First-principles data

YAlPAs (Cc, no. 9) | PBEsol | atomic volume: 21.5 Å3/atom